First-principles data

Calculations on gaseous SiCl3(acac) (name: (acetylacetonato)trichlorosilane) with G0W0@ωB97X-D3(BJ)//ωB97X-D3(BJ) (remark: not checked against measurements) yield a binding energy of occupied level 21 (counted from the highest, with levels of like energy grouped) of 20.6 eV, a binding energy of occupied level 22 (counted from the highest, with levels of like energy grouped) of 23.8 eV, a binding energy of occupied level 23 (counted from the highest, with levels of like energy grouped) of 23.9 eV, a binding energy of occupied level 24 (counted from the highest, with levels of like energy grouped) of 24.7 eV, a binding energy of occupied level 25 (counted from the highest, with levels of like energy grouped) of 25.1 eV and a binding energy of occupied level 26 (counted from the highest, with levels of like energy grouped) of 25.4 eV.